Calculated properties

Crystal  Space group  Functional  Result
B₂S₂O₉  C2  r2SCAN+rVV10  bulk modulus divided by modulus of rigidity 1.00; longitudinal wave velocity 5.89 km/s; S-wave velocity VS 3.85 km/s; average acoustic velocity 4.22 km/s; Debye temp. 575 K; minimal lattice thermal conductivity (k_min) 1.6 W m⁻¹ K⁻¹
Fe2OF2  C2/c  r2SCAN+U  number of 3d electrons per iron atom in filled states 6.2; DOS-weighted average of E − E_VBM over occupied Fe 3d states -3.40 eV; number of 2p electrons per oxygen atom in filled states 5.3; DOS-weighted average of E − E_VBM over occupied O 2p states -3.82 eV; number of 2p electrons per fluorine atom in filled states 5.7; DOS-weighted average of E − E_VBM over occupied F 2p states -5.87 eV
Na₂ReO₃  P6₃/mcm  r2SCAN  calculated smallest direct gap including spin–orbit coupling (SOC) 2.22 eV
Mg₁₄CuSn  P6̄m2  r2SCAN  bare intraband plasma frequency ħω_p 5.28 eV; lowest principal unscreened plasma frequency 5.11 eV; lowest plasmon excitation energy 11.47 eV; plasmonic quality factor −ε1/ε2 at 633 nm 2.1; solar-weighted absorptance of an optically thick sample 15 %; VLT (10 nm film) 20 %
Mn₃Fe₂Sb(PO₄)₆  P1  r2SCAN+U  calculated band gap Eg 0.78 eV
Hf₂Ni₆Ge  P3̄m1  r2SCAN  enthalpy of formation -0.43 eV/atom
KHf₂N₃  Cmcm  r2SCAN  volume 15.6 Å^3/atom
MgHf₃Pd₄  P4/mmm  r2SCAN  Re(ε) at 633 nm -3.8; imaginary permittivity ε″ at 633 nm 6.7
TaF₅  Pnma  r2SCAN+rVV10  number of 5d electrons per tantalum atom in filled states 2.0; DOS-weighted average of E − E_VBM over occupied Ta 5d states -2.82 eV; number of 2p electrons per fluorine atom in filled states 5.5; DOS-weighted average of E − E_VBM over occupied F 2p states -1.47 eV
MoCrMnGa  F4̄3m  r2SCAN  volume 14.4 Å^3/atom
CsPtUO₆  Imma  r2SCAN  number of 5p electrons per cesium atom in filled states 5.9; centre of gravity of the occupied Cs 5p states with respect to the Fermi energy -6.84 eV; number of 5d electrons per platinum atom in filled states 7.2; centre of gravity of the occupied Pt 5d states with respect to the Fermi energy -4.40 eV; number of 6d electrons per uranium atom in filled states 1.7; centre of gravity of the occupied U 6d states with respect to the Fermi energy -3.60 eV
Ba3Ga8  Immm  r2SCAN  shortest Ga–Ga distance 2.54 Å; shortest Ba–Ga bond length 3.39 Å
BiMn2O2(PO4)  Pnma  r2SCAN+U  E(VB) − E(VB−1) in the spin channel of the valence-band maximum 0.05 eV
Tl₃PaI₂Cl₆  C2/m  r2SCAN+rVV10  ⟨q_Bader⟩(Tl) 0.70 e; ⟨q_Bader⟩(Pa) 2.65 e; ⟨q_Bader⟩(I) -0.60 e; ⟨q_Bader⟩(Cl) -0.60 e
Cu₃Au₂Zn₃  Pmmm  r2SCAN  orbital-resolved DOS at EF for Cu 3d (eV⁻¹ per Cu atom) 0.089; orbital-resolved DOS at EF for Au 5d (eV⁻¹ per Au atom) 0.074; orbital-resolved DOS at EF for Zn 3d (eV⁻¹ per Zn atom) 0.006
Ba₃RhAu  P2₁/m  r2SCAN  number of 5p electrons per barium atom in filled states 6.0; centre of gravity of the occupied Ba 5p states with respect to the Fermi energy -14.28 eV; number of 4d electrons per rhodium atom in filled states 8.7; centre of gravity of the occupied Rh 4d states with respect to the Fermi energy -2.00 eV; number of 5d electrons per gold atom in filled states 9.9; centre of gravity of the occupied Au 5d states with respect to the Fermi energy -4.59 eV